| crystal | system | method | remark | log10 of the net turnover frequency in s⁻¹ at 150 °C, neglecting competing reactions | log10 of the net turnover frequency in s⁻¹ at 250 °C, neglecting competing reactions | log10 of the net turnover frequency in s⁻¹ at 350 °C, neglecting competing reactions | log10 of the net turnover frequency in s⁻¹ at 450 °C, neglecting competing reactions |
|---|---|---|---|---|---|---|---|
| α-cristobalite SiO₂(101) surface with 4.9 OCH₃ groups per nm² | reaction OMe* + BuSH → SBu* + MeOH (BuSH = butanethiol), surface cell area 1.63 nm², p = 10 Pa | transition-state theory on ωB97M-V//r²SCAN+rVV10 | r2SCAN+rVV10 missed its lab check on sticking probabilities | -20.1 | -16.6 | -14.2 | -12.4 |